r2SCAN meta-GGA predicts that HgPbO2 in R-3m has a density of 8.82 g/cm3 and a cohesion energy of 2.99 eV per atom.
r2SCAN meta-GGA predicts that LiCa4Rh3H12 in Im-3m has a density of 4.16 g/cm3, an energy relative to competing phases of 17 meV atom⁻¹, a cohesion energy of 3.34 eV per atom and a DOS at E_F of 0.23 per eV per atom.
r2SCAN meta-GGA predicts that alpha-CaAlF5 in C2/c has a density of 2.94 g/cm3, an energy relative to competing phases of 5 meV atom⁻¹ and a cohesion energy of 5.46 eV per atom.
r2SCAN meta-GGA gives CaTeO3 in Pnma a density of 4.74 g/cm3, an energy relative to competing phases of 31 meV atom⁻¹ and a cohesion energy of 4.68 eV per atom.
rev-vdW-DF2 predicts that SbOF3 in P-1 has a density of 4.66 g/cm3.
r2SCAN meta-GGA predicts that BiAuBaLiP in P4/nmm has a density of 7.82 g/cm3, an energy relative to competing phases of 30 meV atom⁻¹, a cohesion energy of 3.33 eV per atom and a DOS at E_F of 0.18 per eV per atom.
When ZnSrSi (P63/mmc) is measured, the density is 4.13 g/cm³ (Ni2In type, direct density measurement). r2SCAN+rVV10 gives ZnSrSi in P6_3/mmc a density of 4.26 g/cm3, an energy relative to competing phases of -57 meV atom⁻¹, a cohesion energy of 3.34 eV per atom and a DOS at E_F of 0.17 per eV per atom.
r2SCAN+rVV10 gives caesium hexachloroniobate(V) (CsNbCl6) in R-3 a density of 3.23 g/cm3, an energy relative to competing phases of 7 meV atom⁻¹ and a cohesion energy of 3.78 eV per atom.
r2SCAN meta-GGA predicts that YbMg2 in P63/mmc has a density of 4.57 g/cm3, an energy relative to competing phases of -48 meV atom⁻¹, a cohesion energy of 1.94 eV per atom and a DOS at E_F of 0.93 per eV per atom.
r2SCAN meta-GGA predicts that monoclinic Nb6C5 has a density of 7.63 g/cm3, an energy relative to competing phases of -65 meV atom⁻¹, a cohesion energy of 7.67 eV per atom and a DOS at E_F of 0.36 per eV per atom.
r2SCAN meta-GGA gives SnSc2C MAX phase a density of 5.02 g/cm3, an energy relative to competing phases of -38 meV atom⁻¹, a cohesion energy of 5.52 eV per atom and a DOS at E_F of 0.41 per eV per atom.
r2SCAN meta-GGA gives NaCdS3C3N3 in P6_3/m a density of 1.74 g/cm3, an energy relative to competing phases of 268 meV atom⁻¹ and a cohesion energy of 4.46 eV per atom.
r2SCAN meta-GGA gives GaInZnSe4 in R3m a density of 5.33 g/cm3, an energy relative to competing phases of 87 meV atom⁻¹, a cohesion energy of 3.08 eV per atom and a DOS at E_F of 0.01 per eV per atom.
r2SCAN meta-GGA gives Rh2NaAs2 in I4/mmm a density of 6.54 g/cm3, an energy relative to competing phases of -34 meV atom⁻¹, a cohesion energy of 4.16 eV per atom and a DOS at E_F of 0.30 per eV per atom.
r2SCAN meta-GGA gives Pt9Pd6P2 in R-3 a density of 15.69 g/cm3, an energy relative to competing phases of 62 meV atom⁻¹, a cohesion energy of 5.03 eV per atom and a DOS at E_F of 0.53 per eV per atom.
r2SCAN meta-GGA predicts that Fe5MnSi2 in P4/mmm has a density of 7.26 g/cm3, a cohesion energy of 4.66 eV per atom and a DOS at E_F of 0.57 per eV per atom.
r2SCAN+rVV10 gives Hg3(BO3)Cl in R3m a density of 7.25 g/cm3, an energy relative to competing phases of 111 meV atom⁻¹ and a cohesion energy of 3.37 eV per atom.
optB88-vdW gives Pb2In2Te3 in R-3m a density of 7.08 g/cm3.
r2SCAN+rVV10 predicts that TaRbOCl4 in C2 has a density of 4.15 g/cm3, an energy relative to competing phases of 13 meV atom⁻¹ and a cohesion energy of 4.66 eV per atom.
In experiments on ThGeSe (P4/nmm), the density is 8.75 g/cm³ (experimental density). r2SCAN+rVV10 gives ThGeSe in I4/mmm a density of 8.86 g/cm3, an energy relative to competing phases of -106 meV atom⁻¹, a cohesion energy of 5.84 eV per atom and a DOS at E_F of 0.17 per eV per atom.
As measured, CdTe (F-43m) has a density of 5.87 g/cm³ (cubic, 300 K). vdW-DF3-opt2 predicts that zinc-blende CdTe in F-43m has a density of 5.69 g/cm3 and an energy relative to competing phases of -232 meV atom⁻¹.
r2SCAN meta-GGA gives NbNaO2 in P-6m2 a density of 5.60 g/cm3, an energy relative to competing phases of 14 meV atom⁻¹ and a cohesion energy of 5.75 eV per atom.
r2SCAN+rVV10 gives PtBaSe6 in R-3 a density of 6.70 g/cm3, an energy relative to competing phases of 35 meV atom⁻¹ and a cohesion energy of 3.83 eV per atom.
r2SCAN+rVV10 gives NbNaO2F2 in Cmc2_1 (no spin) a density of 3.80 g/cm3 and a cohesion energy of 5.66 eV per atom.
r2SCAN meta-GGA predicts that Sn3CuNb11Ti in Pmm2 has a density of 8.54 g/cm3, an energy relative to competing phases of 56 meV atom⁻¹, a cohesion energy of 5.68 eV per atom and a DOS at E_F of 1.13 per eV per atom.
r2SCAN meta-GGA predicts that RuZr2Si2 in P4/mbm has a density of 6.78 g/cm3, an energy relative to competing phases of 25 meV atom⁻¹, a cohesion energy of 6.36 eV per atom and a DOS at E_F of 0.32 per eV per atom.
r2SCAN+rVV10 predicts that ZnGeSbP in Pna2_1 has a density of 5.12 g/cm3, an energy relative to competing phases of 42 meV atom⁻¹ and a cohesion energy of 3.14 eV per atom.
Measurements on HgTeO3 (phase not stated) find a density of 7.66 g/cm³. r2SCAN+rVV10 gives mercuric tellurite (HgTeO3) in Aem2 a density of 8.51 g/cm3, an energy relative to competing phases of 82 meV atom⁻¹ and a cohesion energy of 3.16 eV per atom.
r2SCAN meta-GGA predicts that RhLaSi2B in I4mm has a density of 6.38 g/cm3, an energy relative to competing phases of 320 meV atom⁻¹, a cohesion energy of 5.54 eV per atom and a DOS at E_F of 0.37 per eV per atom.
As measured, RuSbTe (P21/c) has a density of 8.87 g/cm³ (arsenopyrite type, 298 K, X-ray density). r2SCAN meta-GGA predicts that arsenopyrite-type RuSbTe in P2_1/c has a density of 8.70 g/cm3 and a cohesion energy of 4.06 eV per atom.
GGA-PBE predicts that RuReW5Ta3 in P4mm has a density of 17.77 g/cm3, an energy relative to competing phases of 33 meV atom⁻¹, a cohesion energy of 8.26 eV per atom and a DOS at E_F of 0.61 per eV per atom.
r2SCAN+rVV10 gives IrKS2 in R-3m a density of 6.24 g/cm3 and a cohesion energy of 4.55 eV per atom.